According to HSE, a vacancy on the nitrogen sublattice complexed with substitutional germanium on the aluminum site (V_N–Ge_Al) in wurtzite aluminum nitride (charge -1, spin 1/2, about Cs symmetry, nucleus: Al with 4 N at 1.86 to 1.90 Å, 5.27 Å from the atom with the most spin, mean of 2 alike) (remark: this charge is never the stable one; rough, as it's sensitive to the k-mesh; the isotropic part lacks core polarization) has a ²⁷Al isotropic hyperfine coupling constant of 14.8 MHz and a b(²⁷Al) = (A_∥ − A_iso)/2 of 1.55 MHz.

At the DD-PBE0 on HSE06 geometries level, substitutional lanthanum on the aluminum site complexed with substitutional lanthanum on the aluminum site (La_Al–La_Al) in alpha-aluminum oxide (charge -1, spin 1/2, about C1 symmetry, nucleus: Al with 6 O at 1.79 to 2.08 Å, 2.98 Å from the atom with the most spin) (remark: the isotropic part lacks core polarization) shows a ²⁷Al isotropic hyperfine coupling constant of 19.8 MHz and a b(²⁷Al) = (A_∥ − A_iso)/2 of 3.42 MHz.